Calculated properties

According to r²SCAN, an interstitial chromium atom in zirconium oxide (space group P4_2/nmc, tetragonal) (remark: a lower state may be missing) has a number of unpaired spins in charge state 0 of 0.0. At the r2SCAN + T-matrix and Boltzmann transport level, aluminum-site tin in zinc blende aluminum monophosphide (q = +1, defect density 1×10²⁰ cm⁻³, without phonon-carrier scattering) (remark: this method missed its lab check on dopants that give free carriers; the defect's scattering is probably a little low) shows a lattice thermal conductivity at 300 K with defect scattering from force-constant changes only of 96.7 W/m·K. At the rev-vdW-DF2 level, CH2C(CH)O/Ir(111) (remark: this method missed its lab check) shows a formation energy (gas-phase references: CH4, H2O, H2) of 3.21 eV. According to transition-state theory on ωB97M-V//PBE0-D3(BJ), the gas-phase reaction SbH2(SH) → SbH + H2S (remark: not checked against measurements; the products need a change of spin) has a log10 of the HPL rate constant k∞ in s⁻¹ at 200 °C of -5.4, a log10 of the HPL rate constant k∞ in s⁻¹ at 300 °C of -2.1 and a log10 of the HPL rate constant k∞ in s⁻¹ at 400 °C of 0.2. According to HSE06 on r2SCAN+rVV10 geometries, Ti-doped polar orthorhombic HfO2 (Pca2₁) with Ti on 6.25% of cation sites ((111)-oriented film at +3% epitaxial strain, biaxial, one Hf30Ti2O64 special quasirandom structure, uniform switching through the Pbcm phase, oxygen ions passing through the cation planes) has a calculated band gap (at the transition state) of 4.53 eV. At the scalar-relativistic CCSD(T) level, an isolated H⁰–Pd⁰ atom pair (lowest-energy electronic solution found, vs. two non-interacting atoms) (remark: not checked against measurements) shows a potential energy of interaction with the atoms 0.25 Å apart of 602.9 eV, a potential energy of interaction with the atoms 0.3 Å apart of 412.9 eV, a potential energy of interaction with the atoms 0.35 Å apart of 289.0 eV, a potential energy of interaction with the atoms 0.4 Å apart of 204.4 eV, a potential energy of interaction with the atoms 0.45 Å apart of 145.8 eV and a potential energy of interaction with the atoms 0.5 Å apart of 105.0 eV. According to RPBE, Ag substituting for Al at the Σ3 (112)[1-10] symmetric tilt grain boundary in CsCl-type RuAl (solute coverage of 1.15 nm⁻²) (remark: not checked against measurements; a lower, rearranged form isn't counted) has a segregation energy relative to the equivalent site in bulk RuAl (negative if bound), most stable site of -0.59 eV. According to B2GP-PLYP-D3(BJ)//ωB97X-D3(BJ), the gas-phase ion-pair formation e⁻ + Hf(tBu)Cl3 → Hf(tBu)Cl2⁺ (rearranged) + Cl⁻ + e⁻ (remark: not checked against measurements) has a thermochemical threshold E_th(0 K) of 8.41 eV. According to r2SCAN+rVV10, an O atom (in CO; bonded to C) of reacted CoCp(CO)2 (split into C5H5Co (on Si and Ti), CO (on Ti) and CO (on Si and Ti)) on pristine (001) facet of C54-type TiSi2 (θ = 0.64 nm⁻²) (remark: the thin slab distorts; the surface is metastable, as it has a lower form; other products may be lower) has an oxygen–carbon bond length of 1.15 Å and a z − z(top heavy atom of the adsorbate-free surface) of 3.1 Å. According to HISS, interstitial H next to interstitial N in monoclinic HfO2 (space group P21/c) (net spin 0 μB at charge 0 and 1 μB at charge -1) (remark: a lower electronic state was found; one charge is never the lowest (negative U); the host also self-traps holes; such values missed their lab check) has a PL band width W(0 K) for hole capture by the -1 state of 0.65 eV. According to PBEsol on HSE06 geometries, aluminum-site carbon neighboring a missing aluminum atom in alpha-aluminium oxide (space group R-3c, rhombohedral) (charge +3, spin 5/2, about C1 symmetry, nucleus: O with 3 Al at 1.89 to 2.00 Å, with the most spin, mean of 3 alike) has a ¹⁷O hyperfine coupling (A_xx + A_yy + A_zz)/3 of -5.73 MHz, an anisotropic ¹⁷O hyperfine coupling constant b (A∥ = a + 2b) of -17.6 MHz, a ¹⁷O quadrupole coupling constant of -7.81 MHz and a ∫(ρ↑ − ρ↓) dV over the atom's Voronoi cell of 0.619 electrons. According to r2SCAN+rVV10, tetragonal (P42/nmc) ZrO2 with Ba on 3.12% of the cation sites and Nb on 6.25% of the cation sites (stress-free, one quasi-random Zr29Nb2BaO64 cell) (remark: the tetragonal cell is distorted, and is tetragonal only on average) has an O effective coordination number of 3.1 and an average bond distance of O to its bonded neighbors of 2.137 Å. According to r²SCAN, the asymmetric 61.9° grain boundary (1 -5 5)/(-7 -1 1) (Σ17) in fluorite PtAl2 (remark: may depend on the cell's size) has an excess volume per area, ΔV/A of -0.33 Å, a closest Al-Al approach of 2.66 Å, a minimum Al–Pt separation of 2.43 Å and a closest Pt-Pt approach of 2.98 Å. At the r2SCAN+rVV10 with PBEsol's Born charges and ε∞ level, SrTiO3 (perovskite, 4 f.u. cell, 1 Ba in place of Sr) ((001) film at 0% biaxial strain, space group Pm, pseudocubic axes a ≤ b, single domain at 0 K and fixed strain) (remark: this method missed its lab check; functionals disagree over twofold along one direction; for one orientation of the dopants; the cell is polar, so this may be a frozen ferroelectric's response; omits the quantum motion that keeps real SrTiO3 non-polar) shows an average static dielectric constant of 215, a through-thickness static relative permittivity of 249, a static dielectric constant ε_0 in the a direction of 199, a zero-frequency dielectric constant for E ∥ b of 199 and a static dielectric constant along c of 249. According to LAK, D022 titanium trialuminide (structure optimized with r2SCAN) has a product of bulk resistivity and electron mean free path for current along a, with constant mean free path of 14.0 ×10⁻¹⁶ Ω m², a (ρ₀λ)_c, constant mean free path of 14.9 ×10⁻¹⁶ Ω m² and a resistivity-mean free path product ρλ in the constant-λ approximation (from the orientationally averaged conductivity) of 14.3 ×10⁻¹⁶ Ω m². According to binary-encounter-Bethe (BEB) theory on Hartree-Fock orbitals with an ωB97M-V threshold, gaseous SiI4 (name: silicon tetraiodide) (remark: not checked against measurements) has a total ionization cross section at an incident electron energy of 70 eV of 22.9 Å², a total ionization cross section at an incident electron energy of 100 eV of 20.8 Å², a total ionization cross section at an incident electron energy of 200 eV of 15.0 Å², a total ionization cross section at an incident electron energy of 500 eV of 8.15 Å² and a total ionization cross section at an incident electron energy of 1000 eV of 4.79 Å². At the rev-vdW-DF2 level, the reaction SiHN(C(CH3)(NCH3))(CH3)* → SiN(C(CH3)(NCH3))(CH3)* + H* on Sc/Si-terminated ScSi(010) (axes c < a < b) (remark: the program warned about an electronic state) shows a length of the breaking Si-H bond in the transition state of 2.40 Å, a ν‡ (magnitude of the imaginary frequency, fixed slab) of 503 1/cm, a net Bader charge on the adsorbate in the activated complex of -1.28 e and a ZPVE correction to the forward barrier height of -0.09 eV. According to ωB97X-D3(BJ), the transition state of the gas-phase protolysis Rh(MeCp)(chd) + HCl → Rh(chd)Cl + MeCpH (singlet path; MeCpH: 1-methylcyclopentadiene, chd: 1,3-cyclohexadiene) has a distance between the Rh and C atoms of the bond being broken of 2.22 Å, a Rh-C Mayer bond order (breaking bond) of 1.54, a distance between the H and Cl atoms of the bond being broken of 1.93 Å, a H-Cl Mayer bond order (breaking bond) of 0.28, a forming Rh–Cl bond length of 3.46 Å and a Mayer bond order of the incipient Rh···Cl bond of 0.12. According to transition-state theory on optB88-vdW//r2SCAN+rVV10 (no better than guessing on published processes), the initial uptake of SiH4 with no inhibitor on Si0.5Ge0.5(100)-(2×1), with one Cl on each dimer atom versus amorphous SiO2 with 4.1 OH per nm² (precursor at 10 Pa) (remark: r2SCAN+rVV10 missed its lab check on sticking probabilities; first steps on ideal surfaces, not a film's selectivity; one patch of a glass that a learned potential made; the limits are for a further step that takes 1 s or no time; the slab has a lower form; this approach missed its lab check on selectivity) has a lower limit of log10 of the uptake-rate selectivity for Cl-terminated SiGe over SiO2 at 400 °C of -8.4, a lower limit of log10 of the uptake-rate selectivity for Cl-terminated SiGe over SiO2 at 500 °C of -9.0, a lower limit of log10 of the uptake-rate selectivity for Cl-terminated SiGe over SiO2 at 600 °C of -9.5, an upper bound on log10 of the uptake rate ratio of Cl-terminated SiGe to SiO2 at 400 °C of 0.4, an upper bound on log10 of the uptake rate ratio of Cl-terminated SiGe to SiO2 at 500 °C of 0.5 and an upper bound on log10 of the uptake rate ratio of Cl-terminated SiGe to SiO2 at 600 °C of 0.5. At the LAK on r2SCAN geometries level, the metal with the most spin at interstitial H (charge 0; with a neutral H atom or a hole on O) in amorphous In-Zn-O with In:Zn = 2:1 (remark: a learned potential made the glass; the isotropic part lacks core polarization; such forms are almost never the stable ones; most sites ionize in HSE06) shows an isotropic ⁶⁷Zn hyperfine coupling (mean over 4 sites where that is Zn) of -51.0 MHz, an isotropic ⁶⁷Zn hyperfine coupling (lowest of 4 sites where that is Zn) of -77.0 MHz, an isotropic ⁶⁷Zn hyperfine coupling (highest of 4 sites where that is Zn) of -31.0 MHz and a scatter (1σ) of the isotropic ⁶⁷Zn hyperfine coupling (over 4 sites where that is Zn) of 23 MHz. At the r²SCAN level, F on O's site in a stack of amorphous HfO2 between TiN(001) electrodes with 5.2 more O per nm² (5.2 Å from the electrode's outer plane at interface 1, in the amorphous HfO2, at a site bonded to 3 Hf, 8.6×10¹³ per cm²) (remark: one site in one model) shows a Bader electrons gained by the electrode from the defect of 0.45, a q_B(F), the net Bader charge of -0.81 e and a nearest-neighbour distance of the F atom (F–Hf) of 2.15 Å. According to harmonic transition-state theory on rev-vdW-DF2, the decomposition of surface-bound CH2CH to surface-bound CH2C and hydrogen adatom on Pt(111) (remark: this method missed its lab check on barriers) has a log10(k_f/s⁻¹) at 200 °C of 9.0, a log10(k_f/s⁻¹) at 300 °C of 9.7, a log10(k_f/s⁻¹) at 400 °C of 10.3 and a log10 of the site-normalized backward rate constant in s⁻¹ at unit coverages, 300 °C of 6.4. At the HSE06 ΔSCF on r2SCAN geometries level, a Zn atom (neighbours O at 1.91, 1.94 and 1.95 Å; H at 1.70 Å; nearest metal In at 2.87 Å; 1.7 Å from the defect) at an O vacancy holding one H (charge -1; as H on metal; the missing O was bonded to 2 In and 2 Zn; nearest metals Zn at 1.9 Å, Zn at 2.0 Å, In at 2.2 Å, In at 2.4 Å and Zn at 3.3 Å) in amorphous In-Zn-O with In:Zn = 1:2 (remark: not checked against measurements; a learned potential made the glass; it may ionize in a larger cell; metals trap two of the electrons, and in HSE06 such forms are almost never as stable as charge +1; without the cell's charged background, about 0.2 eV higher per unit of positive charge) shows a ΔE_B(Zn 2p) with respect to the pristine-film Zn average of 0.19 eV. According to r2SCAN+rVV10, the reaction Si-H + H2 → Si-H + H2 of one molecule with one Si-H bond in hydrogenated amorphous silicon carbonitride (SiCN:H) with 39% H (modelled as Si36N22C28H54) (at one 1.49 Å bond picked as typical, with the attacked Si bonded to 1 H, 1 N and 2 C, and the leaving H to 1 Si, at the transition state) (remark: the glass is a bond-switching model; other bonds change too) has an imaginary normal-mode frequency with the remainder of the glass matrix immobilized of 1313 1/cm, a leaving-group distance d(Si–H_lg) at the attacked Si of 1.76 Å, a Si–H distance (attacked atom to the molecule's attacking atom) of 1.75 Å, an internuclear distance r between the attacking and transferred H atoms of the molecule of 1.11 Å and a separation between the leaving and transferred hydrogen atoms of 1.01 Å. According to PBE0-D3(BJ) on r2SCAN+rVV10 geometries, the reaction Si-CH3 + H2O → Si-OH + CH4 of one molecule with one Si-CH3 bond in low-k organosilicate glass (SiCOH) with a 1:3 CH3:Si ratio (Si30C10O55H30 supercell) (one site picked for a low-lying TS, d(Si–C) = 1.83 Å, attacked Si bound to 3 O + 1 C, leaving C to 3 H + 1 Si, ∠Si–C–X = 109°, 111°, 113°) (remark: barely checked against measurements; the glass is a bond-switching model; probably about 0.2 eV too low, to judge by coupled cluster on molecules) has a saddle-point energy (isolated molecule + pristine glass taken as zero) of 1.54 eV and an activation energy relative to the molecule's lowest-energy state next to the bond of 1.85 eV. According to rev-vdW-DF2, SiMeCl3 adsorbed on bare Cu(111) (coverage 1.14 per nm², reacted: split into SiCH3Cl2 (on Cu) and Cl (on Cu), 1 Si-Cl bond opened) (remark: the same calculation in r2SCAN+rVV10 missed its lab check; other products may be lower) has an adsorption energy with surface reaction, referenced to the gas-phase molecule (exothermic negative) of -0.94 eV. According to r2SCAN + T-matrix and Boltzmann transport, an interstitial lithium atom in beta-trisilicon tetranitride (charge state +1, free-carrier scattering neglected, defect concentration 1 × 10²⁰ cm⁻³, directionally averaged) (remark: this method missed its lab check on dopants that give free carriers; the defect's scattering is probably a little low; this method makes the pure crystal's conductivity far too high; rough, as an atom is too loosely held to be harmonic) has a phonon thermal conductivity at 300 K including only the defect's force-constant perturbation and not its mass of 180 W/m·K. At the LAK + Boltzmann transport level, fcc Rh(110) with 8.2 × 10¹⁴ O atoms/cm², randomly deposited and annealed (averaged over 2 independent structures, in-plane cell area 123 Å²) (remark: the same calculation in r2SCAN missed its lab check) shows a fraction of drift momentum lost in surface scattering, 1 - p (0 if specular) of 0.905, a dρ/d(1/t) per surface in the thick-film limit, averaged over transport directions of 5.38 μΩ cm nm, a thickness-normalised excess resistivity Δρ·d for one surface of a thick film, current in the [1-10] direction of 3.84 μΩ cm nm and a thickness-normalised excess resistivity Δρ·d for one surface of a thick film, current in the [001] direction of 6.93 μΩ cm nm. According to PBEsol + Boltzmann transport with a constant mean free path, K2Au3 (space group Immm, orthorhombic) (r2SCAN-relaxed structure, a < b < c) (remark: the same calculation in r2SCAN missed its lab check; a component's sign depends on the scattering that is assumed; so anisotropic that a polycrystal's value can lie far from the mean) has a low-field ordinary Hall constant at 295 K for a field applied along the a direction (positive if hole-like) of -5.01 ×10⁻¹⁰ m³/C, an initial slope dρ_H/dB of the ordinary Hall resistivity for B ∥ b at 295 K (negative if electron-like) of -6.05 ×10⁻¹⁰ m³/C, a R_H (ordinary, B → 0, B ∥ c, T = 295 K, negative if electron-like) of 0.586 ×10⁻¹⁰ m³/C and an ordinary Hall coefficient R_0 in the weak-field limit at 295 K, averaged over directions (negative for electron-like carriers) of -3.49 ×10⁻¹⁰ m³/C. At the RPBE//r2SCAN+rVV10 level, the etch reaction MgCl2(s) + Hhfac(g) → MgCl(hfac)(g) + HCl(g) of MgCl2 in its bulk form (space group R-3m) (remark: only r2SCAN+rVV10 has a lab check's verdict) shows a ΔE_rxn per atom removed (overall reaction) of 0.98 eV. At the HSE06 on r2SCAN+rVV10 geometries level, a freestanding Hf0.5Zr0.5O2 membrane with (110) faces and 6 cation layers, derived from the tetragonal P42/nmc polymorph (indexed using lattice parameters 3.6, 3.6 and 5.2 Å, alternating planes of hafnium and zirconium, uptake of 4 H2O per 26 Å² cell on each face) (remark: not checked against measurements) shows an energy with respect to the bulk monoclinic (P21/c) phase and isolated H2O at 0 K of -91.2 meV per cation and an energy of the parent bulk crystal relative to the bulk monoclinic (P21/c) phase of 124.8 meV per cation. At the RPBE//rev-vdW-DF2 level, N2 on the mixed cobalt/silicon-terminated CoSi2 (110) surface (remark: the same calculation in rev-vdW-DF2 missed its lab check on binding energies) shows an adsorption Gibbs free energy ΔG_ads(T, p) at T = 200 °C and p = 10 Pa, harmonic approximation of 0.81 eV, an adsorption Gibbs free energy ΔG_ads(T, p) at T = 300 °C and p = 10 Pa, harmonic approximation of 1.03 eV and an adsorption Gibbs free energy ΔG_ads(T, p) at T = 400 °C and p = 10 Pa, harmonic approximation of 1.25 eV.